Relaxed structures from a DFT study of SiH4 adsorbed on Si-terminated Mo3Si(110) precovered with 3.7 N(CH3)2 per nm²

They can include metastable forms and reference structures, such as a clean host or a free molecule. Learned potentials proposed many of the starting structures, and made any amorphous part.

A slab (C10H34Mo48N5Si25), relaxed in rev-vdW-DF2 with the first 32 atoms held:
122
Lattice="11.9807 0 0 -3.9936 11.2955 0 0 0 27.5" pbc="T T F"
Si 5.99 0 6
Si 9.984 1.412 6
Si 1.997 2.824 6
Si 5.99 4.236 6
Si -1.997 5.648 6
Si 1.997 7.06 6
Si 5.99 8.472 6
Si -1.997 9.884 6
Mo 0.499 0.706 6.865
Mo 3.494 0.706 6.865
Mo -0.499 3.53 6.865
Mo 8.486 3.53 6.865
Mo 4.493 6.354 6.865
Mo 7.488 6.354 6.865
Mo 0.499 9.178 6.865
Mo 3.494 9.178 6.865
Mo 7.987 0.706 7.729
Mo 5.99 2.118 7.729
Mo 3.994 3.53 7.729
Mo 1.997 4.942 7.729
Mo 0 6.354 7.729
Mo -1.997 7.766 7.729
Mo 7.987 9.178 7.729
Mo 5.99 10.589 7.729
Mo 1.498 2.118 8.594
Mo 10.483 2.118 8.594
Mo 6.489 4.942 8.594
Mo 9.485 4.942 8.594
Mo 2.496 7.766 8.594
Mo 5.491 7.766 8.594
Mo -1.498 10.589 8.594
Mo 1.498 10.589 8.594
Si 3.971 1.422 9.425
Si 7.975 2.812 9.45
Si -0.007 4.217 9.445
Si 3.99 5.656 9.448
Si 7.986 7.053 9.422
Si 0.007 8.477 9.439
Si 4.004 9.886 9.438
Si -3.977 11.294 9.444
Mo 9.459 0.651 10.348
Mo 6.544 0.759 10.323
Mo 5.401 3.48 10.338
Mo 2.506 3.682 10.325
Mo 1.449 6.278 10.324
Mo -1.394 6.412 10.289
Mo -2.523 9.08 10.335
Mo 6.547 9.255 10.296
Mo 1.988 0.7 11.128
Mo 7.979 4.919 11.085
Mo 4.002 7.765 11.15
Mo 1.994 9.196 11.121
Mo 0.014 10.588 11.149
Mo -0.022 2.095 11.177
Mo 9.979 3.489 11.158
Mo 5.969 6.333 11.171
Mo 4.395 1.958 11.966
Mo 8.383 7.603 11.98
Mo 7.555 2.15 12.081
Mo 4.463 10.553 12.054
Mo 7.57 10.676 12.105
Mo 0.412 4.861 12.246
Mo -0.424 7.864 12.254
Mo 3.602 5.091 12.381
Si 2.071 2.897 12.634
Si -2.009 5.707 12.586
Si 1.994 7.066 12.634
Si 6.029 4.179 12.717
Si 6.044 8.567 12.665
Si -1.983 9.851 12.723
Si 6.035 0.024 12.856
Si 9.971 1.369 12.926
H 0.522 4.865 14.068
H -0.624 8.031 14.051
N -3.07 10.236 14.149
N 6.805 3.469 14.185
H 8.541 4.681 14.286
H 1.424 0.988 14.351
N 3.766 5.063 14.424
Si -0.084 6.409 14.361
H 5.013 6.772 14.37
H -0.256 3.001 14.55
H 8.498 8.17 14.498
N 1.806 10.816 14.535
H 5.066 2.35 14.619
H 3.565 9.651 14.573
H 3.94 0.472 14.719
N 10.123 1.656 14.669
C 1.125 0.137 14.977
H 2.943 3.221 15.04
C 7.799 4.227 14.953
C 8.569 9.124 15.049
H 8.652 0.223 15.099
C 5.957 2.738 15.134
C 4.363 6.224 15.065
H 2.098 8.783 15.078
C 2.612 9.767 15.119
H -0.057 10.051 15.203
C 0.544 10.988 15.214
C 10.979 2.652 15.276
H -1.238 6.087 15.281
H 1.029 6.722 15.328
C 3.065 4.256 15.4
H 3.584 6.927 15.427
H 0.18 0.38 15.477
H 7.318 5.031 15.543
H 7.594 9.31 15.528
C 9.362 0.877 15.624
H 6.508 1.884 15.558
H 10.418 3.537 15.634
H 8.316 3.55 15.647
H 2.051 4.656 15.6
H -2.098 11.256 15.749
H -2.635 9.01 15.829
H 4.967 5.912 15.941
H 5.633 3.405 15.952
H -0.464 2.237 16.151
H 2.842 9.988 16.18
H 10.02 0.241 16.254
H 8.783 1.524 16.312
H 0.696 11.278 16.273
H 3.608 4.242 16.363

A slab (C10H34Mo48N5Si25), relaxed in rev-vdW-DF2 with the first 32 atoms held:
122
Lattice="11.9807 0 0 -3.9936 11.2955 0 0 0 27.5" pbc="T T F"
Si 5.99 0 6
Si 9.984 1.412 6
Si 1.997 2.824 6
Si 5.99 4.236 6
Si -1.997 5.648 6
Si 1.997 7.06 6
Si 5.99 8.472 6
Si -1.997 9.884 6
Mo 0.499 0.706 6.865
Mo 3.494 0.706 6.865
Mo -0.499 3.53 6.865
Mo 8.486 3.53 6.865
Mo 4.493 6.354 6.865
Mo 7.488 6.354 6.865
Mo 0.499 9.178 6.865
Mo 3.494 9.178 6.865
Mo 7.987 0.706 7.729
Mo 5.99 2.118 7.729
Mo 3.994 3.53 7.729
Mo 1.997 4.942 7.729
Mo 0 6.354 7.729
Mo -1.997 7.766 7.729
Mo 7.987 9.178 7.729
Mo 5.99 10.589 7.729
Mo 1.498 2.118 8.594
Mo 10.483 2.118 8.594
Mo 6.489 4.942 8.594
Mo 9.485 4.942 8.594
Mo 2.496 7.766 8.594
Mo 5.491 7.766 8.594
Mo -1.498 10.589 8.594
Mo 1.498 10.589 8.594
Si 3.978 1.413 9.447
Si 7.978 2.831 9.442
Si 0.003 4.228 9.445
Si 3.998 5.652 9.428
Si 7.997 7.059 9.44
Si 0.016 8.474 9.43
Si 3.977 9.885 9.424
Si 7.983 11.292 9.453
Mo 9.439 0.619 10.318
Mo 6.499 0.801 10.334
Mo 5.401 3.475 10.314
Mo 2.557 3.605 10.323
Mo 1.483 6.234 10.308
Mo -1.422 6.422 10.321
Mo -2.541 9.144 10.329
Mo 6.532 9.23 10.324
Mo -0.019 2.11 11.118
Mo 9.979 3.525 11.139
Mo 5.984 6.364 11.124
Mo 3.999 7.763 11.139
Mo 1.986 9.19 11.129
Mo 1.992 0.686 11.177
Mo 8.009 4.959 11.153
Mo -0.006 10.602 11.164
Mo 7.549 2.185 12.034
Mo 8.47 7.753 12.04
Mo -0.425 7.897 11.995
Mo 4.4 10.451 11.986
Mo 0.388 4.831 12.145
Mo 7.522 10.617 12.112
Mo 4.399 2.047 12.229
Mo 3.589 5.043 12.255
Si 1.966 2.899 12.636
Si 6.022 4.179 12.637
Si 1.942 6.986 12.637
Si 9.923 1.366 12.713
Si -1.986 5.752 12.729
Si 6.002 0.015 12.83
Si 6.014 8.47 12.839
Si -2.043 9.871 12.895
H 4.565 1.985 14.041
N 10.71 0.483 14.119
H 3.478 5.139 14.078
N -0.904 5.264 14.147
H 0.5 1.632 14.309
H 10.376 3.281 14.315
Si 3.994 3.543 14.368
H 1.846 8.816 14.434
H 7.722 6.874 14.474
H -0.357 7.285 14.549
N 5.885 7.906 14.509
H 4.896 10.757 14.534
N 2.228 10.88 14.546
H 3.725 0.252 14.566
N -1.739 10.055 14.637
H 3.991 8.729 14.744
C -0.178 1.029 14.926
H 7.005 1.48 15.024
C -1.268 4.099 14.962
H 6.348 5.899 15.036
C -0.454 6.318 15.069
C 6.787 6.92 15.059
H -2.798 8.306 15.095
C 5.805 11.1 15.053
H 4.096 7.025 15.246
C 4.64 7.994 15.231
C 1.776 9.641 15.157
C -1.069 11.197 15.23
H 2.843 3.235 15.298
H 5.138 3.823 15.311
H 0.377 0.193 15.364
H 2.256 0.76 15.417
C 6.494 0.633 15.513
H -0.389 3.773 15.541
H 0.533 6.056 15.488
H 0.731 9.68 15.501
H 6.302 10.224 15.496
C -2.374 9.181 15.604
H 9.897 4.351 15.667
H -0.57 1.647 15.753
H 9.494 0.505 15.853
H -1.178 6.436 15.896
H 5.568 1.027 15.981
H 2.405 9.401 16.031
H 7.042 7.159 16.111
H -3.197 9.678 16.159
H -0.628 10.92 16.203
H 7.139 0.25 16.324
H 4.805 8.305 16.282
H -1.64 8.832 16.355

A slab (C10H34Mo48N5Si25), relaxed in rev-vdW-DF2 with the first 32 atoms held:
122
Lattice="11.9807 0 0 -3.9936 11.2955 0 0 0 27.5" pbc="T T F"
Si 5.99 0 6
Si 9.984 1.412 6
Si 1.997 2.824 6
Si 5.99 4.236 6
Si -1.997 5.648 6
Si 1.997 7.06 6
Si 5.99 8.472 6
Si -1.997 9.884 6
Mo 0.499 0.706 6.865
Mo 3.494 0.706 6.865
Mo -0.499 3.53 6.865
Mo 8.486 3.53 6.865
Mo 4.493 6.354 6.865
Mo 7.488 6.354 6.865
Mo 0.499 9.178 6.865
Mo 3.494 9.178 6.865
Mo 7.987 0.706 7.729
Mo 5.99 2.118 7.729
Mo 3.994 3.53 7.729
Mo 1.997 4.942 7.729
Mo 0 6.354 7.729
Mo -1.997 7.766 7.729
Mo 7.987 9.178 7.729
Mo 5.99 10.589 7.729
Mo 1.498 2.118 8.594
Mo 10.483 2.118 8.594
Mo 6.489 4.942 8.594
Mo 9.485 4.942 8.594
Mo 2.496 7.766 8.594
Mo 5.491 7.766 8.594
Mo -1.498 10.589 8.594
Mo 1.498 10.589 8.594
Si 3.983 1.396 9.428
Si 0.005 4.248 9.438
Si 4.002 5.669 9.434
Si 7.98 7.061 9.434
Si 3.985 9.87 9.448
Si 7.987 11.285 9.437
Si 7.982 2.829 9.451
Si 0.003 8.473 9.457
Mo 9.434 0.631 10.314
Mo 6.501 0.781 10.337
Mo 5.415 3.459 10.282
Mo 2.582 3.601 10.281
Mo 1.483 6.285 10.349
Mo -1.468 6.427 10.344
Mo -2.564 9.106 10.314
Mo 6.553 9.238 10.344
Mo 2.005 0.704 11.146
Mo -0.01 2.13 11.093
Mo 9.99 3.542 11.147
Mo 8.02 4.963 11.147
Mo 5.98 6.356 11.12
Mo 3.989 7.769 11.195
Mo 1.989 9.171 11.165
Mo 0.006 10.578 11.166
Mo 0.446 4.906 12.044
Mo 4.421 10.524 12.017
Mo 7.546 2.142 12.051
Mo 8.399 7.626 12.116
Mo -0.481 7.788 12.077
Mo 7.569 10.736 12.076
Mo 4.389 2.039 12.177
Mo 3.606 5.02 12.182
Si 1.976 2.915 12.581
Si 6.026 4.136 12.588
Si 9.974 1.397 12.734
Si -2.057 9.798 12.671
Si 6.023 8.552 12.762
Si 5.992 0.034 12.864
Si -1.991 5.667 12.893
Si 1.98 7.031 12.877
H 4.468 1.939 14.005
H 3.537 5.104 14.01
N 7.117 7.884 14.117
N 10.75 0.726 14.245
H 6.012 6.077 14.191
H 0.541 1.88 14.26
Si 3.995 3.518 14.324
H 8.946 3.394 14.357
H 3.389 8.982 14.513
H 0.484 9.468 14.517
N 9.894 5.252 14.617
N 2.12 7.308 14.623
N 1.862 11.058 14.61
H 7.896 9.771 14.688
H 5.037 10.873 14.745
C 6.706 6.652 14.815
C -0.123 1.366 14.962
H 7.586 6.031 15.029
H 7.117 1.385 15.057
H 1.014 5.575 15.082
C 7.706 8.783 15.124
C 9.809 0.182 15.237
C 9.28 4.062 15.165
H -1.147 7.04 15.217
C 3.17 8.139 15.179
C 0.746 10.314 15.165
H 2.843 3.218 15.251
H 5.148 3.823 15.252
H 4.102 7.556 15.338
H -0.154 10.958 15.282
H 0.465 0.604 15.503
C 6.363 0.746 15.543
H 8.665 8.375 15.476
C 1.726 6.27 15.554
H -0.491 2.102 15.701
C -1.64 6.16 15.657
H 9.319 1.002 15.792
H 9.99 3.513 15.813
H 8.395 4.304 15.791
H 6.199 6.9 15.764
H 5.556 1.408 15.922
H 2.6 5.677 15.898
H 7.027 8.877 15.99
H 6.347 10.85 15.966
H 2.861 8.544 16.16
H 1.009 9.919 16.164
H -0.927 5.66 16.337
H 9.491 6.506 16.28
H 6.825 0.251 16.42
H 1.256 6.713 16.451

A slab (C10H34Mo48N5Si25), relaxed in rev-vdW-DF2 with the first 32 atoms held:
122
Lattice="11.9807 0 0 -3.9936 11.2955 0 0 0 27.5" pbc="T T F"
Si 5.99 0 6
Si 9.984 1.412 6
Si 1.997 2.824 6
Si 5.99 4.236 6
Si -1.997 5.648 6
Si 1.997 7.06 6
Si 5.99 8.472 6
Si -1.997 9.884 6
Mo 0.499 0.706 6.865
Mo 3.494 0.706 6.865
Mo -0.499 3.53 6.865
Mo 8.486 3.53 6.865
Mo 4.493 6.354 6.865
Mo 7.488 6.354 6.865
Mo 0.499 9.178 6.865
Mo 3.494 9.178 6.865
Mo 7.987 0.706 7.729
Mo 5.99 2.118 7.729
Mo 3.994 3.53 7.729
Mo 1.997 4.942 7.729
Mo 0 6.354 7.729
Mo -1.997 7.766 7.729
Mo 7.987 9.178 7.729
Mo 5.99 10.589 7.729
Mo 1.498 2.118 8.594
Mo 10.483 2.118 8.594
Mo 6.489 4.942 8.594
Mo 9.485 4.942 8.594
Mo 2.496 7.766 8.594
Mo 5.491 7.766 8.594
Mo -1.498 10.589 8.594
Mo 1.498 10.589 8.594
Si 3.984 1.396 9.445
Si 7.977 2.837 9.443
Si 0.002 4.221 9.428
Si 3.999 5.653 9.444
Si 7.997 7.056 9.431
Si 0.022 8.469 9.441
Si 3.978 9.9 9.445
Si 7.983 11.292 9.428
Mo 9.397 0.676 10.345
Mo 6.502 0.855 10.317
Mo 5.432 3.458 10.321
Mo 2.593 3.589 10.303
Mo 1.479 6.259 10.344
Mo -1.429 6.423 10.291
Mo -2.512 9.104 10.331
Mo 6.537 9.237 10.314
Mo -0.027 2.084 11.102
Mo 7.994 4.936 11.137
Mo 5.985 6.383 11.126
Mo 2.001 9.181 11.13
Mo 1.989 0.662 11.152
Mo 9.961 3.493 11.169
Mo 4.01 7.777 11.159
Mo -0.016 10.568 11.169
Mo 0.402 4.779 11.984
Mo 8.457 7.7 12.026
Mo 4.461 10.525 12.033
Mo 7.54 10.612 11.998
Mo -0.415 7.847 12.104
Mo 4.401 2.031 12.247
Mo 7.578 2.304 12.332
Mo 3.552 5.032 12.275
Si 6.059 0.082 12.622
Si 1.964 2.862 12.604
Si 5.967 4.259 12.625
Si -1.941 5.73 12.659
Si 2.012 7.045 12.741
Si 10.025 1.306 12.868
Si 6.064 8.51 12.853
Si -2.017 9.818 12.876
H 4.523 1.98 14.07
H 3.375 5.165 14.081
N 0.904 7.485 14.146
H 1.493 9.515 14.288
N 7.769 2.305 14.353
H -0.826 3.437 14.404
Si 3.922 3.544 14.371
H 8.638 4.235 14.381
H 2.643 0.776 14.535
N 10.654 1.397 14.511
H 0.499 5.435 14.55
H 7.406 6.752 14.623
N 5.806 8.122 14.557
N -2.079 10.112 14.62
H 4.089 9.32 14.732
H 7.704 0.279 14.908
C 1.115 8.712 14.932
C 8.077 3.551 15.035
H -2.809 8.176 14.985
H 6.241 10.674 14.974
C -0.677 2.568 15.061
C 0.553 6.401 15.078
H 3.835 7.604 15.148
H 0.415 2.414 15.184
H 5.844 6.083 15.159
C 6.478 6.995 15.169
C 4.56 8.445 15.211
C 7.4 1.268 15.292
H 2.768 3.212 15.286
H 5.032 3.842 15.344
H 7.149 4.072 15.349
C -1.535 11.282 15.275
C 10.637 0.285 15.446
H 6.301 1.233 15.445
H 0.16 9.035 15.366
H -0.43 6.594 15.538
C -2.537 9.086 15.539
H 11.659 0.059 15.797
H 1.834 8.535 15.753
H -0.574 11.066 15.789
H 8.68 3.356 15.94
H 1.318 6.317 15.873
H 1.762 0.379 16.038
H 10.888 2.813 16.059
H 8.557 9.417 16.112
H 6.739 7.217 16.222
H 10.026 0.525 16.34
H 7.873 1.436 16.275
H 4.723 8.676 16.282
H -1.75 8.818 16.272

A slab (C10H34Mo48N5Si25), relaxed in rev-vdW-DF2 with the first 32 atoms held:
122
Lattice="11.9807 0 0 -3.9936 11.2955 0 0 0 27.5" pbc="T T F"
Si 5.99 0 6
Si 9.984 1.412 6
Si 1.997 2.824 6
Si 5.99 4.236 6
Si -1.997 5.648 6
Si 1.997 7.06 6
Si 5.99 8.472 6
Si -1.997 9.884 6
Mo 0.499 0.706 6.865
Mo 3.494 0.706 6.865
Mo -0.499 3.53 6.865
Mo 8.486 3.53 6.865
Mo 4.493 6.354 6.865
Mo 7.488 6.354 6.865
Mo 0.499 9.178 6.865
Mo 3.494 9.178 6.865
Mo 7.987 0.706 7.729
Mo 5.99 2.118 7.729
Mo 3.994 3.53 7.729
Mo 1.997 4.942 7.729
Mo 0 6.354 7.729
Mo -1.997 7.766 7.729
Mo 7.987 9.178 7.729
Mo 5.99 10.589 7.729
Mo 1.498 2.118 8.594
Mo 10.483 2.118 8.594
Mo 6.489 4.942 8.594
Mo 9.485 4.942 8.594
Mo 2.496 7.766 8.594
Mo 5.491 7.766 8.594
Mo -1.498 10.589 8.594
Mo 1.498 10.589 8.594
Si 3.998 1.4 9.441
Si 7.968 2.816 9.436
Si 0.003 4.242 9.415
Si 3.995 5.657 9.446
Si 7.974 7.056 9.434
Si 7.985 11.294 9.416
Si 0.019 8.48 9.467
Si 3.978 9.874 9.462
Mo 9.421 0.609 10.285
Mo 5.399 3.458 10.3
Mo 2.57 3.593 10.312
Mo 1.461 6.28 10.342
Mo -1.468 6.435 10.333
Mo -2.553 9.092 10.285
Mo 6.531 9.243 10.344
Mo 6.515 0.743 10.411
Mo 2.007 0.694 11.127
Mo -0.006 2.122 11.105
Mo 9.98 3.553 11.111
Mo 5.974 6.358 11.133
Mo 7.995 4.972 11.15
Mo 3.987 7.778 11.18
Mo 2.006 9.207 11.222
Mo 0.02 10.587 11.161
Mo 7.579 2.262 11.987
Mo 0.384 4.816 11.988
Mo 7.572 10.73 12.003
Mo 4.346 1.988 12.133
Mo 3.551 5.042 12.138
Mo 8.412 7.67 12.107
Mo -0.471 7.799 12.086
Mo 4.475 10.47 12.165
Si 9.951 1.357 12.615
Si 5.917 4.157 12.64
Si -2.067 9.784 12.636
Si 2.004 2.871 12.66
Si 1.928 6.99 12.766
Si 6.028 8.503 12.765
Si -1.99 5.703 12.856
Si 6.125 0.201 13.004
N 2.755 5.98 14.131
N 7.195 8.021 14.148
N 4.896 1.063 14.18
H -0.342 10.64 14.216
N 3.404 10.798 14.213
H 6.679 5.972 14.296
H 4.52 7.108 14.331
H 2.554 8.865 14.317
H 9.119 3.442 14.401
H 0.936 4.937 14.532
N -1.864 5.274 14.579
H 7.596 10.069 14.564
C 3.892 0.213 14.841
H 8.187 1.405 14.755
H 6.19 2.628 14.826
C 3.877 6.463 14.941
C 7.054 6.784 14.931
H 2.961 0.782 15.017
H 0.194 1.444 14.993
C 1.869 5.236 15.037
C 3.041 9.596 14.973
H -0.775 7.011 15.052
C 7.574 9.094 15.079
C 8.064 0.4 15.176
C 5.337 2.043 15.191
C 9.501 4.113 15.183
H 4.465 5.598 15.291
H 8.036 6.491 15.324
H 9.068 0.006 15.415
H 4.509 2.742 15.405
H 2.37 4.318 15.391
H 3.951 9.148 15.404
H 8.581 8.909 15.491
C -1.334 6.205 15.555
H 10.23 3.551 15.8
H 8.654 4.389 15.848
H 6.369 6.934 15.786
H 3.521 7.024 15.824
H 2.352 9.845 15.804
H 0.28 11.146 15.815
H 1.613 5.864 15.909
H 6.846 9.155 15.912
H 7.484 0.465 16.113
H 5.613 1.536 16.133
H -2.132 6.673 16.168
H -0.653 5.688 16.256
Si 0.274 1.359 16.48
H 1.102 0.185 16.884
H 0.892 2.603 17.029
H 10.886 1.203 17.056

A slab (C10H34Mo48N5Si25), relaxed in rev-vdW-DF2 with the first 32 atoms held:
122
Lattice="11.9807 0 0 -3.9936 11.2955 0 0 0 27.5" pbc="T T F"
Si 5.99 0 6
Si 9.984 1.412 6
Si 1.997 2.824 6
Si 5.99 4.236 6
Si -1.997 5.648 6
Si 1.997 7.06 6
Si 5.99 8.472 6
Si -1.997 9.884 6
Mo 0.499 0.706 6.865
Mo 3.494 0.706 6.865
Mo -0.499 3.53 6.865
Mo 8.486 3.53 6.865
Mo 4.493 6.354 6.865
Mo 7.488 6.354 6.865
Mo 0.499 9.178 6.865
Mo 3.494 9.178 6.865
Mo 7.987 0.706 7.729
Mo 5.99 2.118 7.729
Mo 3.994 3.53 7.729
Mo 1.997 4.942 7.729
Mo 0 6.354 7.729
Mo -1.997 7.766 7.729
Mo 7.987 9.178 7.729
Mo 5.99 10.59 7.729
Mo 1.498 2.118 8.594
Mo 10.483 2.118 8.594
Mo 6.49 4.942 8.594
Mo 9.485 4.942 8.594
Mo 2.496 7.766 8.594
Mo 5.491 7.766 8.594
Mo -1.498 10.59 8.594
Mo 1.498 10.59 8.594
Si 7.992 2.829 9.423
Si -0.004 4.233 9.441
Si 3.987 5.658 9.436
Si 7.991 7.061 9.427
Si 3.982 9.872 9.438
Si 3.979 1.407 9.459
Si 0.004 8.485 9.451
Si -3.981 11.288 9.458
Mo 9.43 0.62 10.286
Mo 6.547 0.764 10.319
Mo 5.444 3.461 10.317
Mo 2.528 3.606 10.339
Mo 1.414 6.287 10.313
Mo -1.408 6.428 10.312
Mo -2.533 9.104 10.346
Mo 6.514 9.249 10.341
Mo -0.001 2.105 11.129
Mo 9.992 3.533 11.137
Mo 7.981 4.956 11.12
Mo 5.989 6.356 11.134
Mo 1.987 9.182 11.136
Mo 1.994 0.704 11.219
Mo 4.003 7.776 11.162
Mo 0.004 10.599 11.171
Mo 7.561 2.236 11.984
Mo 3.593 5.034 12.013
Mo 8.38 7.65 12.001
Mo 4.459 2.082 12.063
Mo 4.42 10.49 12.106
Mo 7.495 10.608 12.101
Mo 0.42 4.812 12.151
Mo -0.42 7.893 12.165
Si 9.926 1.322 12.637
Si -1.935 5.721 12.65
Si 6.03 0.089 12.749
Si 1.937 6.978 12.662
Si 2.043 2.871 12.772
Si 6.006 4.204 12.811
Si -2.086 9.828 12.772
Si 5.976 8.5 12.874
N 1.15 3.776 14.15
N 3.2 10.872 14.12
N -1.235 8.932 14.161
H -0.508 2.46 14.269
H 2.611 8.844 14.298
H 0.412 10.239 14.324
H 8.276 5.11 14.407
H 4.822 6.319 14.38
N 6.475 4.036 14.522
H 7.649 1.613 14.554
H 2.875 4.931 14.604
H 9.026 7.743 14.571
N 5.966 8.06 14.598
C 0.073 3.13 14.914
C 3.022 9.652 14.916
C 7.632 0.63 15.05
H 4.804 2.832 14.963
C -0.23 9.631 14.971
C 1.984 4.524 15.105
C -2.062 8.137 15.084
H 7.193 9.681 15.109
C 7.656 4.593 15.153
C 5.163 7.002 15.171
H -0.604 3.897 15.329
H 4 9.341 15.3
H 8.65 0.414 15.417
C 5.574 3.426 15.482
H 1.413 5.371 15.523
H -1.482 7.278 15.462
H 0.385 8.889 15.505
H 8.267 3.795 15.62
C 6.579 8.908 15.598
H 4.266 7.388 15.699
H -0.712 10.294 15.715
H 0.498 2.546 15.75
H 2.354 9.838 15.775
H 0.997 0.032 15.89
H 6.941 0.68 15.912
H 2.31 3.862 15.929
H 5.747 6.426 15.91
H -2.388 8.758 15.936
H 7.397 5.316 15.951
H 5.061 4.189 16.104
H 6.127 2.76 16.168
H 5.826 9.42 16.235
H 7.224 8.317 16.276
H 11.04 0.684 17.215
Si 0.476 0.223 17.274
H 1.302 1.244 17.979
H -3.444 10.229 18.02

A slab (C10H34Mo48N5Si25), relaxed in rev-vdW-DF2 with the first 32 atoms held:
122
Lattice="11.9807 0 0 -3.9936 11.2955 0 0 0 27.5" pbc="T T F"
Si 5.99 0 6
Si 9.984 1.412 6
Si 1.997 2.824 6
Si 5.99 4.236 6
Si -1.997 5.648 6
Si 1.997 7.06 6
Si 5.99 8.472 6
Si -1.997 9.884 6
Mo 0.499 0.706 6.865
Mo 3.494 0.706 6.865
Mo -0.499 3.53 6.865
Mo 8.486 3.53 6.865
Mo 4.493 6.354 6.865
Mo 7.488 6.354 6.865
Mo 0.499 9.178 6.865
Mo 3.494 9.178 6.865
Mo 7.987 0.706 7.729
Mo 5.99 2.118 7.729
Mo 3.994 3.53 7.729
Mo 1.997 4.942 7.729
Mo 0 6.354 7.729
Mo -1.997 7.766 7.729
Mo 7.987 9.178 7.729
Mo 5.99 10.589 7.729
Mo 1.498 2.118 8.594
Mo 10.483 2.118 8.594
Mo 6.489 4.942 8.594
Mo 9.485 4.942 8.594
Mo 2.496 7.766 8.594
Mo 5.491 7.766 8.594
Mo -1.498 10.589 8.594
Mo 1.498 10.589 8.594
Si 3.989 1.414 9.424
Si 7.992 2.84 9.449
Si -0.01 4.225 9.446
Si 7.983 7.05 9.445
Si 0.003 8.475 9.431
Si 3.983 9.873 9.428
Si 11.975 0.008 9.452
Si 3.999 5.648 9.458
Mo 9.408 0.636 10.307
Mo 6.563 0.799 10.3
Mo 5.449 3.457 10.336
Mo 2.516 3.6 10.342
Mo 1.438 6.28 10.302
Mo -1.431 6.412 10.33
Mo -2.542 9.106 10.318
Mo 6.528 9.24 10.332
Mo 1.986 0.705 11.145
Mo 9.974 3.526 11.14
Mo 4.004 7.766 11.148
Mo 2.005 9.188 11.14
Mo -0.003 10.607 11.112
Mo 0 2.115 11.174
Mo 7.992 4.95 11.163
Mo 5.991 6.362 11.183
Mo 4.387 2.014 11.999
Mo 8.44 7.703 12.031
Mo -0.415 7.896 12.021
Mo 0.434 4.834 12.115
Mo 3.497 4.97 12.09
Mo 4.435 10.514 12.067
Mo 7.529 10.617 12.059
Mo 7.564 2.251 12.162
Si 6.055 0.089 12.633
Si 9.916 1.312 12.68
Si 5.901 4.201 12.747
Si 1.952 6.994 12.658
Si -1.947 5.732 12.752
Si 6.022 8.499 12.843
Si -2.002 9.867 12.766
Si 1.991 2.852 12.881
N -0.792 5.156 14.115
N 6.732 3.338 14.16
H 10.448 3.174 14.255
H 8.351 4.683 14.337
H 0.528 10.338 14.275
H 0.999 0.607 14.416
H 4.775 6.462 14.438
N -1.36 9.42 14.385
H 5.023 2.128 14.562
N 2.02 2.43 14.611
H -0.232 7.147 14.607
N 5.751 8.316 14.582
C -1.02 3.92 14.875
H 8.882 8.326 14.883
C 7.696 4.083 14.98
C -0.195 10.01 15.032
H 6.76 10.102 15.047
C 5.893 2.558 15.084
H 3.132 4.141 15.117
C -0.3 6.157 15.076
C 1.308 1.315 15.199
H -0.052 3.511 15.187
C 4.951 7.263 15.171
H 0.705 5.875 15.432
C -2.296 8.897 15.376
H 6.479 1.726 15.512
H 3.961 7.637 15.506
C 6.129 9.344 15.535
C 2.567 3.332 15.606
H 8.302 3.375 15.566
H 0.395 1.634 15.744
H 7.172 4.763 15.68
H 0.289 9.256 15.679
H -0.457 10.882 15.662
H 10.357 4.124 15.776
H 1.946 0.786 15.931
H 5.53 3.204 15.903
H -0.982 6.21 15.944
H 5.24 9.861 15.949
H -2.762 9.717 15.957
H 5.463 6.831 16.054
H -1.776 8.237 16.089
H 1.776 3.795 16.232
H 3.246 2.792 16.293
H 6.691 8.905 16.382
H 2.491 9.297 17.615
H 4.05 7.744 18.657
Si 3.402 9.08 18.775
H 4.45 10.139 18.788
H 2.617 9.143 20.04
